DFT results

- ReFe3 (P63/mmc), (0001) face, d_slab = 10.0 Å: r²SCAN (remark: doubtful) vacuum work function 5.20 eV
- HfC, (001) film, about 9 Å thick, with Ta for the outermost Hf: GGA-PBE (remark: doubtful) vacuum work function 3.84 eV
- FeCoNi, (100) film, ~12 Å thick ({0001} of the parent hexagonal lattice), outermost Co replaced by Pt: LDA vacuum work function 5.51 eV
- Ru2Al3 (I4/mmm), (001) face, d_slab = 21.5 Å: GGA-PBE vacuum work function 3.30 eV